compound & case & method & remark & final-state (screening) contribution to the Zn 2p3/2 binding energy shift from the substrate line [eV] \\
\hline
hydroxylated wurtzite ZnO(0001) surface with 5.6 OH per nm² in bridge sites & surface Zn atom (bonded to 3 O, and to F of the adsorbate; 1.5 Å below the adsorbate-free surface's top heavy atom) beside the adsorbed product of the step O-H* + WF6 → O-WF5* + HF, adsorbed at a surface density of 0.92 × 10¹⁴ per cm² & r2SCAN ΔSCF on r2SCAN+rVV10 geometries & its lab check passed, but had no case like this; the slab has an unscreened polarization field; the product may have lower forms & 0.22 \\